Simulation summary

Ba2 Bi2 Pt1 (space group C2/m, No. 12) by r²SCAN+rVV10 -> imaginary part of the dielectric constant due to interband transitions at 3 eV 9.7, imaginary part of the dielectric constant due to interband transitions at 5 eV 7.4
F6 H2 Mn1 (space group C2/c, No. 15) by r²SCAN+U+rVV10 -> closest H–F contact distance 0.95 Å, closest Mn–F contact distance 1.71 Å
Cs1 Mn1 O8 P2 (space group C2/m, No. 12) by r²SCAN+U shifted to the HSE06 gap -> RI (long-wavelength limit) 3.71, high-frequency dielectric constant 13.7, optical constant n at 589 nm 1.87, zero-frequency electronic birefringence Δn(0) 2.946, Δn(589 nm) 0.382, threshold energy for direct absorption of 1 per micrometer 0.29 eV
Pb1 Te2 (space group Pnnm, No. 58) by r²SCAN+SOC -> band gap E_g including spin-orbit coupling (r2SCAN) 0.00 eV
Al1 Pd5 Zr1 (space group P4/mmm, No. 123) by r2SCAN -> ρλ product along the least favorable axis 35.5 ×10⁻¹⁶ Ω m²
Cu2 Hf1 K2 Te4 (space group C222, No. 21) by r²SCAN+rVV10 -> calculated lowest direct bandgap 1.67 eV, bandgap calculated with spin–orbit coupling (SOC) 1.44 eV
Sb3 Te1 Y4 (space group Pm-3m, No. 221) by r²SCAN+rVV10 -> mean atoms-in-molecules (AIM) charge on Y 1.72 e, mean atoms-in-molecules (AIM) charge on Sb -1.80 e, mean atoms-in-molecules (AIM) charge on Te -1.49 e
Fe1 Pd1 Ta2 (space group P4/mmm, No. 123) by r2SCAN -> plasma energy ħω_p 5.02 eV, rms Fermi velocity ⟨v_F²⟩^(1/2) 5.04 ×10⁵ m/s, product of resistivity and mean free path 10.4 ×10⁻¹⁶ Ω m², minimum plasma frequency 4.07 eV, Drude plasma energy (maximum over directions) 5.43 eV, figure of merit ρλ along the optimal transport axis 8.87 ×10⁻¹⁶ Ω m²